Computed values

LAK on r2SCAN geometries gives an O atom (bonded to 1 In and 2 Zn; 3.43 Å from the defect) at an O vacancy (charge 0; the missing O was bonded to 2 In and 1 Zn; nearest metals In at 2.1 Å, In at 2.2 Å, Zn at 2.5 Å, Zn at 2.8 Å and Zn at 3.6 Å) in amorphous InGaZnO4 of low density (4.75 g/cm³) (remark: such values missed their lab check; a learned potential made the glass) a ¹⁷O quadrupolar coupling constant C_Q of 4.88 MHz.